DFT results

Experimentally, Co (Fm-3m) has a mean surface energy of 2.282 J/m² (high temperature, near melting point). Within DFT-PBEsol, a (553)-oriented cobalt surface [Fm3̄m, No. 225] (unreconstructed (111) vicinal) (remark: not checked against measurements) is found to have an E_surf of 2.73 J m⁻².